Task: estimate the Boltzmann transport at a constant relaxation time (r2SCAN's bands fitted to HSE06's, with spin-orbit coupling) result for Cu3O (P42/nnm, #134) (temperature: 600, bands: hse06, doping: 21).
Answer: n-type Seebeck coefficient S (CRTA, n = 10²¹ cm⁻³, T = 600 K) -87 μV K⁻¹, conductivity effective mass m*_c at 600 K for an electron concentration of 10²¹ cm⁻³ 0.71 mₑ, electron complexity factor at 600 K and n = 10²¹ cm⁻³ 3.1, power factor S²σ at optimal electron doping at 600 K for a relaxation time of 10 fs 12.4 μW/(cm K²), (S²σ)_max for electron doping along the highest-PF axis (CRTA, τ = 10 fs, T = 600 K) 15.0 μW/(cm K²) and best-to-worst-axis S²σ ratio at 600 K, at the electron concentration that maximises the best-axis S²σ 2.2

Task: estimate the strained cells' stresses (r2SCAN) result for zinc germanium nitride (I-42d, #122) (temperature: 300, bands: hse06, carriers: holes, doping: 19).
Answer: input longitudinal modulus for the AMSET calculation 325 GPa

Q: What does HSE06 give for Cs2Zn3Sn2Bi6 (I-43m, #217)?
A: The calculated minimum direct energy gap is 0.59 eV.

Q: What does r2SCAN+rVV10 give for thallium monotelluride (R3m, #160)?
A: The ρ_calc is 7.42 g/cc, the decomposition energy (negative if stable) is 160 meV/atom, the cohesive energy is 2.54 eV per atom and the density of states at the Fermi energy is 0.08 per eV per atom.
In the lab, TlTe (tetragonal, I4/mcm) shows a density of 8.42 g/cm³.

Task: estimate the r2SCAN result for CoNiPt (P3112).
Answer: calculated E_gap 0.00 eV

Q: What does r2SCAN+rVV10 give for Ga3GeSbAs2 (Imm2)?
A: The volume is 24.1 Å³ per atom.

Q: What does r2SCAN give for a (101) slab of PbTi3O7 (P21/m, #11)?
A: The surface energy per unit area is 0.72 J/m².

Q: What does r2SCAN give for a (101) slab of MoPt2 (Immm, #71)?
A: The E_vac − E_F is 5.24 eV.